formula & system & theory & remark & segregation energy from the film's middle (negative if favorable) [eV per La] \\
\hline
substrate-free HfO$_{2}$ film 6 cation layers thick, cut parallel to the (001) plane of the antipolar Pbca crystal & indexed on a 10.0 × 5.2 × 5.0 Å cell, bare, doped with 1 La for Hf and 1 interstitial H per 52 Å² cell, dopants in the second cation layer & PBEsol on r2SCAN+rVV10 geometries & the same calculation in r2SCAN+rVV10 missed its lab check; includes a move of the H to the surface; includes a rearrangement of a face with the dopants in the middle & -0.914 \\
a free-standing (111) film of 6 cation layers cut from polar orthorhombic (Pca21) ZrO2 & polar axis c, 1×2 cell, with 2 × (OH⁻ added on the positive face and H⁺ added on the negative face), doped with 2 La for Zr and 1 O vacancy per 92 Å² cell, dopants in the outermost cation layer at the polarization's positive face & PBEsol on r2SCAN+rVV10 geometries & the same calculation in r2SCAN+rVV10 missed its lab check & -1.927 \\
unsupported 6-cation-layer Hf$_{0.5}$Zr$_{0.5}$O$_{2}$ (111) slab cleaved from the monoclinic P21/c phase & Hf and Zr in alternate planes, bare, doped with 2 La for Hf and 1 O vacancy per 49 Å² cell, dopants in the second cation layer & LDA on r2SCAN+rVV10 geometries & the same calculation in r2SCAN+rVV10 missed its lab check & -0.750 \\